Simulation summary

r2SCAN on r2SCAN+rVV10 geometries gives a surface Ti atom (bonded to H and 7 Si, and to N and Si of the adsorbate; 0.1 Å above the adsorbate-free surface's top heavy atom) beside reacted trisilylamine (split into H8NSi3 (on Si and Ti) and H (on Si and Ti)) on bare TiSi2 (001) substrate (C54 phase) (coverage = 0.64/nm2) (remark: the thin slab distorts; the surface is metastable, as it has a lower form; other products may be lower) a Bader charge of Ti (ground state) of 1.31 e and a Bader charge of Ti (with the core hole, counting its charge) of 0.90 e. r²SCAN gives a Ti atom (bonded to 1 H at 1.71 Å and 6 N at 2.11 to 2.17 Å; bonded to the added H; 2.1 Å into the electrode from the electrode's outer plane) at interstitial H (3.1 Å into the electrode from the electrode's outer plane) in a stack of m-phase HfO2(010) film between TiN(001) contacts (remark: one small model of the interface; the stack has a lower, rebuilt form) a Bader charge of Ti (ground state) of 1.78 e. r2SCAN on r2SCAN+rVV10 geometries predicts that a surface Ti atom (bonded to 5 O, and to O of the adsorbate; 1.5 Å below the adsorbate-free surface's top heavy atom) beside the adsorbed product of the step O-Ti(OiPr)3* + H2O → O-Ti(OH)(OiPr)2* + iPrOH (earlier: Ti(OiPr)4 binds at O-H and loses OiPr as iPrOH) on OH-terminated anatase TiO2(001) (4.7 terminal OH nm⁻²) (coverage = 0.78/nm2) (remark: the real surface's full reconstruction is left out; the product may have lower forms) has a Bader charge of Ti (ground state) of 2.32 e and a Bader charge of Ti (with the core hole, counting its charge) of 2.10 e. r2SCAN on r2SCAN+rVV10 geometries gives a surface Ti atom (bonded to 5 N, and to O of the adsorbate; 0.1 Å below the adsorbate-free surface's top heavy atom; one of 2 alike) beside reacted hexafluoroacetylacetone (enol) (split into C5H2F5O2 (on Ti) and F (on Ti)) on bare TiN(100) (coverage 0.86 per nm²) (remark: other products may be lower) a Bader charge of Ti (ground state) of 1.88 e, a Bader charge of Ti (with the core hole, counting its charge) of 1.50 e and a range of the initial-state Ti 2p3/2 shifts over the like atoms (highest less lowest) of 0.33 eV. r2SCAN on r2SCAN+rVV10 geometries predicts that a Ti atom (bonded to 4 N, and to O of the surface) of intact adsorbed Ti(NMe2)4 on Ir(111) slab with a p(2×2) array of O adatoms in threefold fcc positions (¼ monolayer) (coverage = 0.98/nm2) (remark: partly dissociated, with a bond stretched by over 18%) has a Bader charge of Ti (ground state) of 2.02 e, a Bader charge of Ti (with the core hole, counting its charge) of 1.69 e and an adsorbate's gain of Bader electrons with the core hole (which overstates the charge transfer) of 0.99. r²SCAN gives an Ti atom occupying an W site in amorphous WSi2 (site-averaged) (remark: a learned potential made the glass) a Bader charge of Ti of 1.25 e, a Bader volume of Ti of 9.5 Å³, a magnetic moment of Ti of 0.0 μB and a distance from Ti to its nearest atom of 2.47 Å. r2SCAN on r2SCAN+rVV10 geometries predicts that a Ti atom (in Cl3Ti; bonded to 3 Cl, and to 3 Si and 4 Ni of the surface) of reacted TiCl4 (split into Cl3Ti (on Ni and Si) and Cl (on Si)) on clean NiSi(010) surface (indexed in Pnma with b as the shortest axis) (coverage = 0.89/nm2) (remark: the thin slab distorts; the surface is metastable, as it has a lower form; other products may be lower) has a Bader charge of Ti (ground state) of 1.58 e, a Bader charge of Ti (with the core hole, counting its charge) of 1.19 e and an adsorbate's gain of Bader electrons with the core hole (which overstates the charge transfer) of 1.33. r²SCAN gives vacancy-mediated Ti diffusion in tetragonal copper dialuminide (CuAl2) in I4/mcm (Al-site substitutional–vacancy pair, vacancy also on the Al site) a Bader charge of Ti (at the transition state) of 1.18 e, a magnetic moment of Ti (at the transition state) of 0.83 μB, a relaxation volume (at the transition state) of -3.4 Å³, a shortest Ti-Cu distance (at the transition state) of 2.46 Å and a shortest Ti-Al distance (at the transition state) of 2.78 Å. r2SCAN (VASP) gives Ga-site Ti at the (111) ISF in cubic gallium(III) phosphide (GaP) in F-43m (q = +1) a Bader charge of Ti (on the site nearest the fault plane) of 1.6 e, a shortest Ti-P distance (on the site nearest the fault plane) of 2.397 Å, a displacement of Ti off its site (on the site nearest the fault plane) of 0.03 Å, a Bader charge of Ti (far from the fault) of 1.6 e, a shortest Ti-P distance (far from the fault) of 2.393 Å and a displacement of Ti off its site (far from the fault) of 0.00 Å. r²SCAN predicts that an additional titanium atom in the amorphous TiSi matrix (inserted into the largest voids, then relaxed, average over sites) (remark: a learned potential made the glass) has a Bader charge of Ti (at the easiest hop's saddle) of 0.91 e, a Bader volume of Ti (at the easiest hop's saddle) of 11.8 Å³, a magnetic moment of Ti (at the easiest hop's saddle) of 0.2 μB and a distance from Ti to its nearest atom (at the easiest hop's saddle) of 2.41 Å. r2SCAN on r2SCAN+rVV10 geometries predicts that a Ti atom (bonded to 4 Cl, and to O of the surface) of intact adsorbed TiCl4 on bare monoclinic HfO2(-111) (coverage 0.76 per nm²) has a Bader charge of Ti (ground state) of 2.10 e. r2SCAN+rVV10 predicts that one titanium atom on free-standing monolayer 1H-MoSe2 with oxygen in place of one selenium of the upper face (at its adsorption site for approach from above) has a Bader charge of Ti of 1.35 e, a Hirshfeld moment of Ti of 1.29 μB, a net spin moment of 2 μB, a shortest Ti-O distance of 1.98 Å, a shortest Ti-Se distance of 2.38 Å and a shortest Ti-Mo distance of 2.65 Å.